Simulation summary

compound & symmetry & system & method & average electron effective mass [m0] \\
\hline
MgSiN₂ & Cm & using the MgGeN₂ cell parameters & vdW-DF-cx & 0.29 \\